DFT results

[transition-state theory on r2SCAN+rVV10 (no better than guessing on published processes)] bare W(110) vs. a-SiO2 (4.1 OH/nm²), initial uptake of Hf(NO3)4 after the inhibitor aniline (100 Pa; a full layer wherever it stays), precursor partial pressure 10 Pa (remark: this method missed its lab check on sticking probabilities; first steps on ideal surfaces, not a film's selectivity; one patch of a glass that a learned potential made; the slab has a lower form; this approach missed its lab check on selectivity; uptake on W(110) is rough): decadic logarithm of the uptake rate ratio r(W(110))/r(SiO2) at 250 °C = 2.6, decadic logarithm of the uptake rate ratio r(W(110))/r(SiO2) at 350 °C = 3.2